compound	space group	system	theory	remark	result
theta-Al2O3	C2/m	F on O's site next to Hf on Al's site	PBE0	-	metastable transition level ε(+2/+1) measured from the VBM 5.29 eV; metastable transition level ε(+1/0) measured from the VBM 5.16 eV
CsOH·2H2O	Pca2_1, #29	Ca substituting for Cs, Wyckoff position 4a (0.15, 0.4, 0.39)	r2SCAN with HSE06 band edges	further charges may be stable	transition level ε(+1/0) measured from the VBM 4.92 eV; transition level ε(+1/0) measured down from the CBM 1.50 eV